Co substituting for Si at the coincidence interface of tetragonal WSi2(110) with Ti-terminated TiN(111), most stable site, one solute atom per 0.71 nm², matched at 4:9 surface cells, rotated by 0.2°, TiN strained by 1.2% and 0.4% by r2SCAN (remark: an idealized interface, with no sites tried inside the TiN; may not be fully relaxed) -> shortest Co-Si distance from the solute 2.46 Å, shortest Co-Ti distance from the solute 2.56 Å, shortest Co-W distance from the solute 2.66 Å, shortest Co-N distance from the solute 3.34 Å, Bader charge of the Co solute -0.37 e, Hirshfeld magnetic moment of the Co solute 1.63 μB